Computed values

1. W4TeS7 (space group Pm): PET-MAD-S 1.6 (machine-learned potential) (remark: doubtful: it includes the strain energy of another functional's geometry) energy of mixing ΔE_mix (reference states: WTe2 and WS2, both in space group Pmn21) -9.133 meV atom⁻¹